## monoclinic HfO2 (P21/c), C on O's site next to interstitial H, on the O site with 4 Hf neighbours at a mean 2.20 Å, net spin 1 μB at charge 0 and 0 μB at charge -1, in a metastable form at charge 0
HSE06 results
remark: one charge is never the lowest (negative U); such energies were too low in their lab check
classical (Franck-Condon) emission energy for radiative electron capture at charge 0: 2.06 eV
vertical absorption energy for exciting an electron from the defect at charge -1 to the conduction band: 4.16 eV

## the gas-phase dissociative ionization e⁻ + SiF2(NiPr2) → SiF2⁺ + NiPr2 + 2 e⁻
B2GP-PLYP-D3(BJ)//ωB97X-D3(BJ) results
remark: not checked against measurements
thermodynamic threshold (T = 0 K): 12.70 eV

## Mo (Im-3m), He migration by the interstitial mechanism, path: the lowest for long-range travel
PBEsol results
migration energy ΔEm: 0.07 eV

## the gas-phase reaction WO2Cl2 + SiH4 → WO2HCl + SiH3Cl
transition-state theory on CCSD(T)//PBE0-D3(BJ) results
remark: not checked against measurements
log10(k_obs/s⁻¹) under pseudo-first-order conditions, 100 Pa co-reactant, 200 °C: -9.1
log10(k_obs/s⁻¹) under pseudo-first-order conditions, 100 Pa co-reactant, 300 °C: -7.0
log10(k_obs/s⁻¹) under pseudo-first-order conditions, 100 Pa co-reactant, 400 °C: -5.5